{"compound": "ordered Sn0.4Ge0.6Se0.4Te0.2S0.4", "space_group": "Cm, No. 8", "method": "hybrid DFT (HSE06)", "remark": "doubtful: it includes the strain energy of another functional's geometry", "formation energy referenced to the Cm phases of Sn2Ge3Se2Te3 and Sn2Ge3Se2S3 [meV/atom]": 1.666}